{"formula": "β-Si3N4(0001), bare and reconstructed", "case": "one impact of a neutral 5 eV Cl atom, impacting along the normal, with in-plane distances of 1.78 Å from N (0.8 Å below the surface top) and 0.46 Å from Si (1.9 Å below the surface top), at 0 K", "xc": "PBEsol molecular dynamics", "remark": "not checked against measurements; one trajectory, not a mean", "relaxed depth of the Cl that stays (below the host's highest atom, negative above it) [Å]": -1.2, "number of the slab's bonds left broken (between the atoms that remain, after relaxing)": 0.00}